First-principles data

compound; symmetry; system; functional; remark; result
cubic perovskite BaZrO3; -; +1.5% (001) biaxial strain; PBE; doubtful; hole effective mass (harmonic mean over directions) 1.259 m_e
In5GaSe6; -; sheet; PBE+D3(BJ); doubtful; hole effective mass (harmonic mean over directions) 3.863 m_e
SnZnO2; P4mm; -; vdW-DF-cx; -; hole effective mass (harmonic mean over directions) 1.033 m_e
Hf3ZrO8; P-4m2; -; PBEsol; doubtful; hole effective mass (harmonic mean over directions) 1.178 m_e
CsSrCl3; Cmcm; +0.75% biaxial strain in the (100) plane; PBEsol+D3(BJ); doubtful: it relaxed to a cell whose proportions differ from the given one's by over 8%; "hole effective mass (harmonic mean over directions) 1.484 m_e; E_strain 0.587 meV/atom; average of the two in-plane principal stresses (tension taken as positive) 0.405 GPa"
MgZn4O5; R3m; -; PBE+D3(BJ); -; hole effective mass (harmonic mean over directions) 0.547 m_e
K3ScF2Cl4; I4/mmm; -; r2SCAN; doubtful; hole effective mass (harmonic mean over directions) 5.100 m_e
beta-cristobalite SiO2; Fd-3m; +3.6% strain applied along the [001] axis; GLLB-SC; doubtful; hole effective mass (harmonic mean over directions) 1.706 m_e
chalcopyrite AgGaSe2; I-42d; -; PBE; doubtful: the gap is so narrow that the bands may be inverted; hole effective mass (harmonic mean over directions) 0.086 m_e
Al3As2Sb; I-4m2; -; PBE+D3; -; "hole effective mass (harmonic mean over directions) 0.206 m_e; Voigt–Reuss–Hill shear modulus 35.62 GPa; VRH Young's modulus 90.00 GPa; elastic tensor component C11 118.2 GPa; elastic tensor component C12 25.09 GPa"
Cd4HgS5; Imm2; +1% (001) biaxial strain; PBEsol; -; "hole effective mass (harmonic mean over directions) 0.204 m_e; E_strain 0.716 meV/atom; average of the two in-plane principal stresses (tension taken as positive) 0.459 GPa"
Lu3C2I; P-3m1; -; r2SCAN; doubtful; hole effective mass (harmonic mean over directions) 0.378 m_e
GaAl3N4; C2/m; -2% (001) biaxial strain; PBEsol; -; "hole effective mass (harmonic mean over directions) 0.538 m_e; E_strain 10.88 meV/atom; average of the two in-plane principal stresses (tension taken as positive) -8.732 GPa"
zircon-type ScPO4; I41/amd; +1.5% uniaxial strain along [110]; PBE; doubtful; hole effective mass (harmonic mean over directions) 2.561 m_e
CdZnSSe; Pmm2; uniaxial strain ∥ [010]: +3.6%, transverse dimensions constant; PBEsol; -; "hole effective mass (harmonic mean over directions) 0.225 m_e; E_strain 8.467 meV/atom; axial stress under uniaxial loading (tensile positive) 3.389 GPa"
In6Se5S; -; sheet, -2% uniaxial strain along a shortest lattice vector; PBEsol; doubtful; hole effective mass (harmonic mean over directions) 2.294 m_e
CsScSeTe; Pmm2; -; PBE; doubtful; hole effective mass (harmonic mean over directions) 0.915 m_e
Cs3BiSbCl9; P3m1; -; PBE; -; hole effective mass (harmonic mean over directions) 1.332 m_e
SnSi4; Cm; under biaxial strain of +1% in the (010) plane, other dimensions fixed; GLLB-SC; -; hole effective mass (harmonic mean over directions) 0.201 m_e
Sn2SSe3; -; sheet; RPBE; -; hole effective mass (harmonic mean over directions) 0.387 m_e
LiAgCl2; R-3m; -; PBE+D3; -; hole effective mass (harmonic mean over directions) 1.022 m_e
Sr2ZnWO6; P21/c; -; GLLB-SC; doubtful; hole effective mass (harmonic mean over directions) 0.914 m_e
TaVO5; Pm; at 1.5 GPa; PBEsol; -; hole effective mass (harmonic mean over directions) 1.936 m_e
Sn3Ge5Se7Te; Pm; sheared by +3.6% between the [100] and [010] axes; LDA; -; "hole effective mass (harmonic mean over directions) 0.276 m_e; E_strain 4.379 meV/atom; tangential stress 1.628 GPa"